DFT results

Crystal; Space group; System; Theory; Result
Ni3Ag; Pmm2; -; DFT (PBEsol); "density of states within about 0.2 eV of the Fermi energy 1.545 states/eV per atom; mean carrier speed at the Fermi energy 1.798 10⁵ m/s; spin polarization P close to the Fermi level -75.98 %; highest spin moment of any atom 0.558 μ_B; magnetocrystalline anisotropy energy E_MCA (positive favors an easy axis) -0.043 meV per atom; magnetocrystalline anisotropy energy per unit volume (positive values favor an easy axis) -0.566 MJ/m³"
BiMn2Na3O6; C2; +2.25% (001) biaxial strain; EV93; highest spin moment of any atom 3.599 μ_B